Simulation summary

Hole-type charge carriers in MgSn(PO4)2 [#12] was studied in r2SCAN with spin–orbit coupling, where its thermopower S with 1e+18 carriers/cm³ at 600 K equals 761 μV/K, its thermopower S with 1e+19 carriers/cm³ at 600 K equals 563 μV/K, its thermopower S with 1e+20 carriers/cm³ at 600 K equals 365 μV/K and its thermopower S with 1e+21 carriers/cm³ at 600 K equals 171 μV/K.
Within r2SCAN with spin–orbit coupling, CB electrons in beta-beryllium oxide is found to have a thermopower S with 1e+18 carriers/cm³ at 600 K of -514 μV/K, a thermopower S with 1e+19 carriers/cm³ at 600 K of -318 μV/K and a thermopower S with 1e+20 carriers/cm³ at 600 K of -140 μV/K.